Computed values

amorphous indium silicon oxide (In:Si = 14:1 in atomic ratio) with interstitial hydrogen, S5 (152-atom structural model) / HSE06 + transition-state theory with r²SCAN prefactors (remark: a learned potential made the glass; the activation energy is too high, to judge by measurements on In-Ga-Zn oxides) / Arrhenius activation energy of the defect diffusivity (q = +1, 100–400 °C): 1.31 eV / log10 D_0 (cm²/s), q = +1, 100–400 °C: -1.7
amorphous 4:2:3 indium-gallium-zinc oxide, H on metal at interstitial H (charge -1) / r²SCAN (remark: such values missed their lab check, which had only other elements; a learned potential made the glass; some sites include a lasting rearrangement of the glass; most sites probably have a lower form) / mean magnitude of the ²H quadrupolar coupling constant C_Q over 24 sites: 0.056 MHz / ²H C_Q magnitude (min. of 24 sites): 0.033 MHz / largest absolute ²H quadrupole coupling constant C_Q among 24 sites: 0.074 MHz / 1σ scatter of absolute ²H C_Q values over 24 sites: 0.012 MHz / size of the quadrupole coupling C_Q of ²H, mean over the 6 sites where it's bonded to 1 In and 1 Zn: 0.064 MHz
reaction Ru(chd)(CO)3* → Ru(chd)(CO)2* + CO* on Ru(10-15) precovered with 5.9 CO per nm², 1.69 nm² cell, chd: 1,3-cyclohexadiene / RPBE//rev-vdW-DF2 (remark: any barrier to entering the layer is left out) / transition-state energy relative to the gas-phase reactant: -0.35 eV
loss of one H atom from adsorbed CH₃CH₂CH₂C to the Ir(100) surface, leaving CH₃CH₂CHC* and H* / r²SCAN+rVV10//rev-vdW-DF2 (remark: not checked against measurements) / ΔE of reaction with adsorbates at infinite separation: -0.18 eV
beta-Ga₂O₃ [C2/m, monoclinic], Ga vacancy adjacent to Mg at the Ga position, 4-fold O-coordinated Ga site (mean distance 1.84 Å) and 6-fold O-coordinated Ga site (mean distance 2.00 Å), total magnetic moment 2 μB for q = -2 and 1 μB for q = -3, metastable configuration for q = -2 / HSE06 (remark: the pair isn't bound at some charges; an unsure charge correction; its two charges lie on unlike sites) / (2-/3-) triple acceptor level above the valence band: 1.88 eV / (2-/3-) triple acceptor level below the conduction band: 2.33 eV
Ga vacancy near the interface of coherently strained Al₀.₂₅Ga₀.₇₅N on GaN(0001), 4.2 Å deep in GaN from interface 2, the N-polar (0001̄) face of GaN in contact with Al₀.₂₅Ga₀.₇₅N, 4-fold N coordinated / HISS (remark: one site in one model; the defect moves or rebonds away from this site; includes a wider rearrangement of the stack; a broken-symmetry spin state; the same calculation in HSE06 missed its lab check) / effective Hubbard correlation energy U of the defect at charge +2: -1.23 eV
CoSi₂ [Fm3̄m, cubic], Nb at the Si position, chemical potentials bounded by the elemental phases or spontaneous vacancy formation, competing compounds not considered / PBEsol on r²SCAN geometries (remark: not checked against measurements) / solution energy of Nb under Co-rich conditions, relative to bulk Nb: -0.12 eV / solution energy of Nb under Si-rich conditions, relative to bulk Nb: 0.75 eV
amorphous ternary oxide containing gallium and zinc in a mole ratio of 1 to 5, O atom (bonded to 1 Ga and 3 Zn; 3.97 Å from the defect) at an O vacancy with one H 2.3 Å away (charge -1; as H on metal; the missing O was bonded to 1 Ga and 3 Zn; the metals nearest to the vacant site are Zn at 1.3 Å, Ga at 1.5 Å, Zn at 2.0 Å, Zn at 2.4 Å and Zn at 3.5 Å) / r²SCAN (remark: such values missed their lab check; a learned potential made the glass; metals trap two of the electrons, and in HSE06 such forms are almost never as stable as charge +1) / ¹⁷O quadrupolar coupling constant C_Q: 4.79 MHz / η (EFG): 0.32